Computed values

When Sb4 cluster on H-terminated Si(111) (one H per top Si atom) (lowest form found, unreacted with the surface) is calculated with r²SCAN+rVV10 (remark: this method missed its lab check), the per-atom atomization energy of the supported cluster, to free atoms and the bare surface is 2.36 eV.